Calculated properties

Calculations on the (0001) I1 intrinsic stacking fault in hexagonal Si (P6_3/mmc) with LDA on r²SCAN geometries (remark: not checked against measurements) yield a fault energy of -36.7 mJ/m².
With PBEsol on r²SCAN geometries, we obtain for the APB on (110) in cubic BAs (F-43m) (laterally shifted from the ideal geometry, n = 2×10²⁰ cm⁻³) (remark: not checked against measurements) a fault energy of 260 mJ/m².
Calculations on the (10-10) IDB* in hexagonal AlN (P6_3mc) with PBEsol on r²SCAN geometries (remark: not checked against measurements) yield a fault energy of 252 mJ/m².
Calculations on the APB on (110) in cubic BN (F-43m) (translated parallel to the fault from the ideal position, stretched 2% along both in-plane axes) with LDA on r²SCAN geometries (remark: not checked against measurements) yield a fault energy of 5656 mJ/m².
Calculations on the intrinsic I_2 fault on the (0001) plane in hexagonal GaN (P6_3mc) (p-type, carrier concentration 2×10²⁰ cm⁻³) with PBEsol on r²SCAN geometries (remark: not checked against measurements) yield a fault energy of 42.7 mJ/m².
With HSE06 on r²SCAN geometries, we obtain for the (111) ISF in cubic SiC (F-43m) (10×10²⁰ e⁻/cm³ in the conduction band) (remark: not checked against measurements) a fault energy of 70.2 mJ/m².
With DFT (r2SCAN), we obtain for the coherent twin interface on the (112) plane in cubic V (Im-3m) (after a lateral shift from the ideal structure) (remark: not checked against measurements; a lower, probably false magnetic state was set aside) a fault energy of 228 mJ/m².
Calculations on the (111) ISF in cubic Al (Fm-3m) (2% biaxial tensile strain in the plane) with PBEsol on r²SCAN geometries (remark: not checked against measurements) yield a fault energy of 130 mJ/m².
With LDA on r²SCAN geometries, we obtain for the inclusion of four hexagonally stacked layers on (111) in InAs (F-43m) (both faces together) (remark: not checked against measurements) a fault energy of 70.9 mJ/m².
Calculations on the prismatic SF lying in the (11-20) plane of hexagonal CdS (P6_3mc) (displacement vector 1/2[1-101]) with DFT (r2SCAN) (remark: not checked against measurements) yield a fault energy of 260 mJ/m².
With PBEsol on r²SCAN geometries, we obtain for the inversion domain boundary of the type IDB* on (10-10) in InN (P63mc) (with 2×10²⁰ free electrons per cm³) (remark: not checked against measurements) a fault energy of 207 mJ/m².
Calculations on the (111) ISF in cubic GaAs (F-43m) (3% tensile strain normal to the plane, including the work done against the constant normal stress) with DFT (r2SCAN) (remark: not checked against measurements) yield a fault energy of 40.2 mJ/m².
Calculations on the intrinsic stacking fault on (111) in a random fcc Cu0.917Mg0.083 alloy (without segregation) with DFT (r2SCAN) (remark: this method missed its lab check) yield a fault energy of 29.2 mJ/m².
With PBEsol on r²SCAN geometries, we obtain for the (10-10) IDB* in hexagonal ZnO (P6_3mc) (10×10²⁰ e⁻/cm³ in the conduction band) (remark: not checked against measurements) a fault energy of 168 mJ/m².
With PBEsol on r²SCAN geometries, we obtain for the (111) ISF in cubic AlSb (F-43m) (ε_zz = −3% (z ∥ plane normal), enthalpy at the corresponding fixed σ_zz) (remark: not checked against measurements) a fault energy of 33.7 mJ/m².
Calculations on the coherent twin interface on the (111) plane in cubic GaSb (F-43m) (rotation twin, 3% tensile strain normal to the plane, including the work done against that constant stress) with HSE06 on r²SCAN geometries (remark: not checked against measurements) yield a fault energy of 16.9 mJ/m².
Calculations on the coherent twin interface on the (111) plane in cubic GaP (F-43m) (rotation twin, 3% tensile strain normal to the plane, including the work done against that constant stress) with HSE06 on r²SCAN geometries (remark: not checked against measurements) yield a fault energy of 12.0 mJ/m².
Calculations on the intrinsic I_2 fault on the (0001) plane in hexagonal Os (P6_3/mmc) (ε_zz = −3% (z ∥ plane normal), enthalpy at the corresponding fixed σ_zz) with DFT (r2SCAN) (remark: not checked against measurements) yield a fault energy of 1046 mJ/m².